trigonal O7 Pb2 Sb2 [P3121, #152] was studied in DFT-r2SCAN, where its net spin moment equals 0.00 Bohr magnetons per atom.
Within DFT-r2SCAN, tetragonal Hf1 Sn1 Ta2 [P42/mmc, #131] is found to have a net spin moment of 0.00 Bohr magnetons per atom.
Within r2SCAN+rVV10, trigonal Co1 Li1 Mg6 O18 Ta4 [P3, #143] is found to have a net spin moment of 0.00 Bohr magnetons per atom.
orthorhombic Ge1 Ir2 Sn1 [Pmmn, #59] was studied in DFT-r2SCAN, where its net spin moment equals 0.00 Bohr magnetons per atom.
Within r2SCAN+rVV10, tetragonal Au2 Ta1 [I4/mmm, #139] is found to have a net spin moment of 0.00 Bohr magnetons per atom.
Within r2SCANh, Nb2V4O9 [P-3c1] is found to have a net spin moment of 0.00 Bohr magnetons per atom.
Within DFT-r2SCAN, Mn2Al2HfON4 [R3m] is found to have a net spin moment of 0.00 Bohr magnetons per atom.
monoclinic Ag4 Li2 Te3 [P2/c, #13] was studied in r2SCAN+D4, where its net spin moment equals 0.00 Bohr magnetons per atom.